Rb2RuI6 (Fm-3m), (111) surface, 12.7 Å film
functional: MACE-MPA-0 (machine-learned potential)
surface energy: 0.04 J/m²